Computed values

DFT (r2SCAN) predicts that Ni on the Ru site at the coincidence interface between RuAl(110) and Ti-terminated TiN(111) (substituting on the most open Ru site, one solute atom per 1.64 nm², matched at 13:21 surface cells, rotated by 11.3°, TiN strained by 1.7% and -1.2%) (remark: not checked against measurements; an idealized interface, with no sites tried inside the TiN) has an E_seg vs. substitutional solute in bulk RuAl (E_seg < 0: segregation favored) of 0.52 eV. r2SCAN ΔSCF on r2SCAN+rVV10 geometries predicts that a surface Co atom (bonded to 9 Co, and to Cl of the adsorbate; 0.1 Å above the adsorbate-free surface's top heavy atom; one of 6 alike) beside reacted AlMeCl2 (split into CH3Al (on Co) and 2 × Cl (on Co)) on pristine Co(0001) (coverage 1.19 per nm²) (remark: its lab check passed, but had no case like this; its calibration, in a metal, may not carry over; other products may be lower; about the mean of a spin-split line) has a Co 2p3/2 binding energy (referenced to the Fermi level, calibrated to one measured line) of 778.29 eV. harmonic transition-state theory on RPBE//rev-vdW-DF2 predicts that the reaction Al(Cp)* → Al* + (Cp)* on Al/Cu-terminated θ-CuAl2(101) has a 200 °C forward rate constant, log10(k/s⁻¹) of 5.0, a 300 °C forward rate constant, log10(k/s⁻¹) of 6.2, a 400 °C forward rate constant, log10(k/s⁻¹) of 7.1, a log10 of the reverse reaction rate per site in s⁻¹ at unit coverages and 300 °C of 11.2 and a log10 of the reactive sticking coefficient at 300 °C of -0.5. harmonic transition-state theory on optB88-vdW//rev-vdW-DF2 predicts that the reaction SiH2Cl2* → SiH2Cl* + Cl* on Ru/Si-terminated CsCl-type RuSi(110) with 2.1 trimethylenemethane (tmm) per nm² preadsorbed (0.97 nm² cell, tmm: trimethylenemethane) (remark: the same calculation in rev-vdW-DF2 missed its lab check on clean surfaces' barriers; the surface itself rearranges; the layer rearranges into a higher form than its reference, and a lower one may exist; an adsorbed state may be short-lived; it may split as it lands; the barrier may be far too high, as the path may not begin at the reactant's lowest pose) has a 200 °C forward rate constant, log10(k/s⁻¹) of 7.1, a 300 °C forward rate constant, log10(k/s⁻¹) of 8.0 and a 400 °C forward rate constant, log10(k/s⁻¹) of 8.7. r2SCAN+rVV10 on rev-vdW-DF2 geometries gives an ordered monolayer of the phosphonic acid C8H19O3P (R-PO(OH)2 → RPO3H* + H*, R = octyl, H* on a surface anion) on hexagonal La2O3, clean (0001) surface (2.99 molecules per nm², 2 per cell) (remark: not checked against measurements; protons moved, so the layer isn't quite the equation's product; includes a rearrangement of the surface) a monolayer formation energy per molecule from the uncoated substrate and the vapor (negative values favorable) of -4.51 eV. HISS predicts that a substitutional fluorine impurity (F_O) in an amorphous oxide of Ga and Zn in the atomic ratio 1:2 (at an O site originally bonded to Ga at 1.89 Å, Zn at 1.96 Å, Zn at 2.01 Å, Zn at 2.02 Å) (remark: a learned potential made the glass; not checked against measurements; one site in one model) has a Fermi level, counted upwards from the conduction band minimum, at which the ion takes two electrons and parts into a neutral O vacancy and a distant ion (charge +1) of 0.06 eV. ωB97M-V//ωB97X-D3(BJ) predicts that gaseous GaCl2(hfac) (name: dichloro(hexafluoroacetylacetonato)gallium) has a carbon 2p content of the orbital vacated by vertical electron removal of 55 %, an oxygen 2p content of the orbital vacated by vertical electron removal of 37 %, a chlorine 3p content of the orbital vacated by vertical electron removal of 4 % and a root-mean-square (RMS) radius of the orbital from which the electron is removed in vertical ionization of 1.8 Å. PBEsol on HSE06 geometries predicts that a complex of N-site O and a N vacancy defect in boron nitride (F-43m, No. 216) (charge +1, spin 1/2, about Cs symmetry, nucleus: N with 4 B at 1.54 to 1.56 Å, 2.54 Å from the atom with the most spin, mean of 2 alike) (remark: this charge is never the stable one; the sign means little, as η is near 1) has a ¹⁴N quadrupole coupling constant e²qQ/h of -0.24 MHz. r2SCAN+rVV10 gives a freestanding Hf0.5Zr0.5O2 membrane with (001) faces and 6 cation layers, derived from the monoclinic P21/c polymorph (Hf and Zr in alternate planes, 2×1 cell, bare, doped with 1 Sr for Hf and 1 O vacancy per 53 Å² cell, dopants in the outermost cation layer at the face with the lower vacuum level before doping) (remark: not checked against measurements; includes a lasting rearrangement of the host; the k-mesh can miss a band edge) an IE on the side of the slab with the higher vacuum level before doping of 7.96 eV, an IE on the side of the slab with the lower vacuum level before doping of 6.19 eV, an electron affinity on the side that had the higher vacuum level in the undoped film of 4.06 eV, an electron affinity on the side that had the lower vacuum level in the undoped film of 2.28 eV and a computed band-gap energy (counting any surface states) of 3.90 eV. ωB97M-V//r2SCAN+rVV10 predicts that the reaction O-SiH2(NHtBu)* + OH → O-SiH(NHtBu)(OH)* + H (ligand's substitution by a radical; following O-H* + SiH2(NHtBu)2 → O-SiH2(NHtBu)* + tBuNH2; the grafted Si is bonded to one O of the surface) on hydroxylated α-cristobalite SiO2(101) with 4.9 single silanols per nm² (1.63 nm² cell) (remark: not checked against measurements; other bonds change too) has an overall reaction energy, from separated reactants to separated products of -0.16 eV. DFT (r2SCAN) gives an O atom (bonded to 2 In and 1 Ga; 2.82 Å from the defect) at interstitial H (charge -1; as a hydroxyl; nearest metals Ga at 2.4 Å, In at 2.5 Å, In at 2.6 Å, Ga at 2.6 Å and Ga at 2.8 Å) in amorphous InGaO_x (In/Ga = 1/1) (remark: such values missed their lab check; a learned potential made the glass; it may ionize in a larger cell; metals trap two of the electrons, and in HSE06 such forms are almost never as stable as charge +1; includes a lasting rearrangement of the glass) a C_Q(¹⁷O) of 5.32 MHz and an EFG asymmetry parameter η of 0.46. LC-ωPBE-D3(BJ)/SMD//B3LYP-D4 gives the aqueous-phase reaction of the HF2⁻ anion with the cyclic silicon nitride cluster SiF2NH(SiH2NH) that breaks the Si–N bond of SiF2-NH (3 further explicit waters, etchant at 1 mol/L, associative path) (remark: this method missed its lab check; in ωB97M-V/SMD it lies below a neighboring minimum, so is no barrier from that side) a free energy of the Si–F bond-forming transition state TS1 relative to the isolated reactants at 25 °C of 32.5 kJ/mol. r2SCAN+rVV10//rev-vdW-DF2 gives Al(N(CH3)2)3 adsorbed on Al-terminated RuAl(100) precovered with 14.9 Al per nm² (1.61 nm² cell) (remark: the same calculation in rev-vdW-DF2 missed its lab check on clean surfaces; the surface itself rearranges; the layer is metastable) a ΔE_ads (negative for stable adsorption) of -2.59 eV and a shift in adsorption energy vs. the clean surface (positive if weaker) of 0.53 eV. r2SCAN + T-matrix predicts that Mg-site vanadium in magnesium oxide (charge +1, 2 unpaired electrons) (remark: not checked against measurements; the defect's scattering is probably a little low; a charged defect's resonance can depend on the cell's size; leaves out scattering by the defect's spin or reorientation) has a lowest resonant phonon-scattering frequency, sharp or broad, from the scattering phase shifts of 13 THz. harmonic transition-state theory on rev-vdW-DF2 predicts that the reaction CH4* → CH3* + H* on Rh(211) precovered with 7.5 CH3 per nm² (1.07 nm² cell) (remark: this method missed its lab check on clean surfaces' barriers) has a 200 °C forward rate constant, log10(k/s⁻¹) of -3.3, a 300 °C forward rate constant, log10(k/s⁻¹) of -1.1, a 400 °C forward rate constant, log10(k/s⁻¹) of 0.5, a log10 of the reverse reaction rate per site in s⁻¹ at unit coverages and 300 °C of 9.7 and a decadic logarithm of the reactive sticking coefficient at 300 °C in the absence of blocking by the layer of -12.6. r2SCAN on HSE06 geometries gives Al-site Nb in sapphire (aluminum oxide) (charge 0, spin 1, about C3 symmetry, nucleus: Nb with 6 O at 2.04 to 2.13 Å, part of the defect and with the most spin) (remark: not checked against measurements) a ⁹³Nb quadrupolar coupling constant (C_Q) of -119 MHz. DFT (r2SCAN) predicts that brittle cleavage parallel to the (100) crystallographic plane of scandium nitride (Fm-3m, No. 225) (cut between atomic planes 2.25 Å apart, with Sc and N outermost on both sides) has a normal traction T_n at rigid opening δ = 0.15 Å of 14.8 GPa, a normal traction T_n at rigid opening δ = 0.3 Å of 20.8 GPa, a normal traction T_n at rigid opening δ = 0.45 Å of 22.0 GPa, a normal traction T_n at rigid opening δ = 0.6 Å of 20.8 GPa, a normal traction T_n at rigid opening δ = 0.8 Å of 17.6 GPa and a normal traction T_n at rigid opening δ = 1.05 Å of 13.4 GPa. r2SCAN ΔSCF gives a vacancy of Te next to interstitial H in zinc-blende CdTe (F-43m) (charge -1, atom: Te with 4 Cd at 2.82 to 3.25 Å, 4.3 Å from the defect) (remark: such values missed their lab check, which had only other elements) a ΔE_B(Te 3d) relative to the perfect crystal of -0.35 eV, a Te 3d BE shift due to initial-state effects, relative to the perfect lattice of -0.30 eV and a screening contribution to the Te 3d binding-energy shift with respect to the pristine crystal of -0.05 eV. harmonic transition-state theory on rev-vdW-DF2 gives the surface reaction ScI3(ads) → ScI2(ads) + I(ads) on Al/Sc-terminated Al3Sc(111) initially covered with CH3CH(CH2)CH3 at 3.4 per nm² (1.16 nm² cell) (remark: this method missed its lab check on clean surfaces' barriers; the barrier may be too high, as the path starts above the reactants' lowest state; the saddle has no imaginary mode on a rigid slab; the layer rearranges into a higher form than its reference, and a lower one may exist; any barrier to entering the layer is left out; may be too fast, as any rise to the separated fragments isn't counted) a decadic logarithm of the reactive sticking coefficient at 300 °C in the absence of blocking by the layer of -0.4. HISS + transition-state theory with a kT/h prefactor predicts that an As3≡Ga• dangling bond near the Al2O3/In0.5Ga0.5As(110) interface (0.8 Å into the In0.5Ga0.5As from interface 2, the lower (110) face of In0.5Ga0.5As against Al2O3, total charge 0, reaction: Ga-H → H in one of that atom's back bonds) (remark: one path at one site in one model; the bonds that change differ from those named; not checked against measurements) has a log10 k_f (k_f in s⁻¹, ZPE-corrected) at 125 °C of -7.6, a log10 k_f (k_f in s⁻¹, ZPE-corrected) at 400 °C of 1.0, a log10 k_−1 (k_−1 in s⁻¹, reverse step, ZPE-corrected) at 125 °C of 7.2 and a log10 k_−1 (k_−1 in s⁻¹, reverse step, ZPE-corrected) at 400 °C of 9.8. r2SCAN ΔSCF on r2SCAN+rVV10 geometries gives a surface Zr atom (bonded to 6 O, and to Cl of the adsorbate; 1.3 Å below the adsorbate-free surface's top heavy atom; one of 4 alike) beside reacted PCl3 (split into Cl2P (on O and Zr) and Cl (on Zr)) on bare monoclinic-phase ZrO2 (-111) substrate (coverage 0.75 per nm²) (remark: its lab check passed, but had no case like this; its calibration, in a metal, may not carry over; other products may be lower; less sure for a transition metal in a compound) a Zr 3d5/2 BE (vs. E_vac of the adsorbate-free surface, one-point calibration to experiment) of 186.82 eV. r2SCAN + a Boltzmann size-effect model gives Nb5B6 (Cmmm, No. 65) ((110) top surface, current along [001], single crystal with fully diffuse surfaces, with the a axis shorter than b) (remark: not checked against measurements; its bulk resistivity comes from a calculation that missed its lab check) a square-wire resistivity at 295 K and 5 nm linewidth of 43.4 μΩ-cm, a square-wire resistivity at 295 K and 10 nm linewidth of 28.5 μΩ-cm and a square-wire resistivity at 295 K and 20 nm linewidth of 20.8 μΩ-cm. DFT (r2SCAN) gives Pb on Mg's site in rutile MgF2 (P42/mnm) a nearest-neighbour distance d_NN of Pb (neighbour: F), charge +2 of 2.05 Å, an off-center displacement of Pb (charge state +2) of 0.01 Å, a nearest-neighbour distance d_NN of Pb (neighbour: F), charge 0 of 2.29 Å, an off-center displacement of Pb (charge state 0) of 0.23 Å, a nearest-neighbour distance d_NN of Pb (neighbour: F), charge -1 of 2.32 Å and an off-center displacement of Pb (charge state -1) of 0.09 Å. r2SCAN+rVV10 gives a polar Pca2_1 ZrO2(001) slab between the (110) faces of two tungsten electrodes shorted together (8 cation planes thick, bcc W strained to fit the film, abrupt single-domain model, polarization counted from cubic fluorite, with 1/2 O removed for each outermost cation at its top interface, polarized away from the top interface) (remark: not checked against measurements; includes any change in the interface's reconstruction) a formation energy of the O-deficient interface from the stoichiometric one, referenced to O2 at 0 K without correction of 4.38 eV per O removed.